According to the RPA on formation and cohesion (on r2SCAN's orbitals), Mo2Tc2C3 (P-6m2) has a formation energy in the random phase approximation of -0.12 eV/atom and an atomisation energy per atom within the random phase approximation (RPA) of 6.95 eV/atom.
At the r2SCAN+rVV10 level, Rb2RuBr6 (Fm-3m) shows a density of 4.52 g/cm³, a ΔE vs. competing phases of -56 meV per atom and a cohesive energy Ec of 3.08 eV/atom.
At the HSE level, In4Ca3O9 (C2/m, monoclinic) shows a computed energy gap of 3.68 eV.
At the HSE level, NiC4N6 (P4_2/mnm, tetragonal) shows a computed minimum direct band gap of 4.34 eV.